Simulation summary

tetragonal LaC2 (space group I4/mmm), (100) surface, 9.7 Å film
functional: DFT-PBEsol
density of states within about 0.2 eV of the Fermi level: 0.346 states/eV per atom

hexagonal yttrium disilicide, (11-20) surface, film thickness 8.1 Å
functional: DFT-PBE
remark: doubtful
density of states within about 0.2 eV of the Fermi level: 0.291 states/eV per atom

NbSTe (space group R3m), 2D form, 2L
functional: DFT-PBEsol
remark: doubtful: the k-mesh, or the interpolation on it, may be too coarse
density of states within about 0.2 eV of the Fermi level: 1.079 states/eV per atom

Ni2In3, (0001) film, about 10 Å thick
functional: DFT-PBE
density of states within about 0.2 eV of the Fermi level: 0.456 states/eV per atom